Computed values

TlPCl3 (P-1)
functional: r²SCAN+rVV10
conduction-band mass along the layers: 0.16 m0
electron density-of-states effective mass: 2.6 m0
effective density of states for electrons at room temperature: 1.1e+20 cm^-3
gap to the next-higher conduction band: 1.46 eV
m_h: 0.29 m0
in-plane hole effective mass m*_h,∥: 0.19 m0

Zr3Mn3Ge2Si (P-62m)
functional: DFT-r2SCAN
ε_2 at 3 eV excluding the intraband (Drude) term: 13
ε_2 at 5 eV excluding the intraband (Drude) term: 10

K₃Tl₃VBr₈ (R-3m)
functional: r²SCAN+U+rVV10 shifted to the HSE06 gap
n_o(589 nm): 1.84
index of refraction for c-polarized light (589 nm): 1.90

NiVF₆ (P-1)
functional: r²SCAN+U
hole mass along an axis tilted 18° from [1−1−1]: 14 m0
hole eff. mass (18° from a): 20 m0
hole mass along an axis tilted 10° from [01−1]: 36 m0

Rb₃Bi₂PuS₆ (C2/m)
functional: r²SCAN+rVV10
E_form: -1.28 eV atom⁻¹

YMg₃Ag₂ (P6₃/mmc)
functional: DFT-r2SCAN
principal component of the electric field gradient at the yttrium site: -3.27 ×10²¹ V/m²
(V_xx − V_yy)/V_zz at the Y site: 0.00
principal component of the electric field gradient at the silver site: 1.10 ×10²¹ V/m²
(V_xx − V_yy)/V_zz at the Ag site: 0.00

Cs₂BiTe₃ (Cmcm)
functional: r²SCAN+rVV10
principal component of the electric field gradient at the cesium site: 5.14 ×10²¹ V/m²
(V_xx − V_yy)/V_zz at the Cs site: 0.10
abs(C_Q) for Cs: 0.427 MHz
maximum cesium nuclear quadrupole resonance (NQR) frequency: 0.091 MHz
principal component of the electric field gradient at the bismuth site: -31.8 ×10²¹ V/m²
(V_xx − V_yy)/V_zz at the Bi site: 0.74

Ti₄O₅ (I4/m)
functional: r²SCAN+U
electron density-of-states effective mass: 1.3 m0
effective density of states for electrons at room temperature: 3.5e+19 cm^-3
gap to the next-higher conduction band in the same spin channel: 0.46 eV
m_h: 1.9 m0
valence band DOS mass: 8.1 m0
N_V (300 K): 5.8e+20 cm^-3

Cs₄PdAs₂S₈ (P-1)
functional: r²SCAN+rVV10
4p orbital population per As atom (occupied states): 2.8
3p orbital population per S atom (occupied states): 4.7
centre of gravity of the occupied S 3p states with respect to the top of the valence band: -1.96 eV

TlCd₂InF₈ (P2/m)
functional: DFT-r2SCAN
E_form: -2.44 eV atom⁻¹

Na₄Tb₃PuS₈ (R-3m)
functional: DFT-r2SCAN
minimum Tb–S interatomic distance: 2.76 Å
minimum Pu–S interatomic distance: 2.80 Å
minimum Na–S interatomic distance: 2.90 Å

VMnIrAl (F-43m)
functional: DFT-r2SCAN
mean Bader charge on vanadium atoms: 1.18 e
mean Bader charge on manganese atoms: -0.37 e
mean Bader charge on iridium atoms: -2.91 e
mean Bader charge on aluminum atoms: 2.10 e

Y₃PtIn₃Ge₂ (P-62m)
functional: DFT-r2SCAN
minimum Pt–In interatomic distance: 2.80 Å
minimum In–Ge interatomic distance: 2.82 Å
minimum Y–Pt interatomic distance: 2.98 Å

MnCo₃B₄ (Pm)
functional: DFT-r2SCAN
G: 142 GPa
Young's modulus of elasticity: 363 GPa
ν: 0.27
mass density: 7.30 g/cm3
K: 265 GPa
universal anisotropy index A^U: 0.53

Ba₂VBr₆ (P2₁/c)
functional: r²SCAN+U+rVV10
mean Bader charge on barium atoms: 1.57 e
mean Bader charge on vanadium atoms: 1.34 e
mean Bader charge on bromine atoms: -0.75 e

WMoCr (I4mm)
functional: DFT-r2SCAN
real part of the dielectric function at 633 nm: 5.9
optical dielectric constant (imaginary part, 633 nm): 31

V₃RuRh₆ (P2₁/m)
functional: DFT-r2SCAN
mean Bader charge on vanadium atoms: 1.17 e
mean Bader charge on ruthenium atoms: -0.05 e
mean Bader charge on rhodium atoms: -0.58 e

MgNiIrIn (F-43m)
functional: DFT-r2SCAN
ε_2 at 3 eV excluding the intraband (Drude) term: 8.5
ε_2 at 5 eV excluding the intraband (Drude) term: 6.8

PdSCl4 (C2/c)
functional: r²SCAN+rVV10
hole mass along an axis tilted 18° from [10−1]: 9.8 m0
hole mass along an axis tilted 17° from [101]: 22 m0
hole effective mass along [010]: 28 m0

Ba₂AgTeO₆ (Fm-3m)
functional: DFT-r2SCAN
magnetic moment per atom: 0.03 μB per atom

VRh2Pt (Ama2)
functional: DFT-r2SCAN
bare plasma frequency ω_pl: 3.90 eV
square root of the mean-square Fermi velocity: 3.18 ×10⁵ m/s
figure of merit ρ_0λ: 11.6 ×10⁻¹⁶ Ω m²
ħω_p,min: 3.80 eV
maximum plasma frequency: 3.96 eV
figure of merit ρλ along the optimal transport axis: 10.8 ×10⁻¹⁶ Ω m²

La₂RhPd (Amm2)
functional: DFT-r2SCAN
atomic volume: 24.5 A^3/atom

LaYO2(O2) (Cm)
functional: DFT-r2SCAN
m_e* (39° from [001]): 0.84 m0
electron effective mass m_e* along the b direction: 1.4 m0
electron mass in a direction 39° away from the perpendicular to the b–c plane: 21 m0

t-selenium
functional: r²SCAN+rVV10
ab-plane hole mass: 0.61 m0
hole eff. mass (c direction): 0.24 m0
observed: hole mass 1.4 m_e (trigonal, density-of-states)